First-principles data

Q: What does HSE06 give for the (100) surface of Ca2Cu3O5 in Cmmm (3.8 Å film)?
A: The DOS near E$_F$ (about ±0.2 eV) is 0.254 states/eV per atom.

Q: What does r²SCAN+rVV10 give for an atomically thin sheet of rhombohedral Ti$_2$PSe$_2$ in R-3m, no. 166 (3 layers)?
A: The DOS near E$_F$ (about ±0.2 eV) is 0.389 states/eV per atom.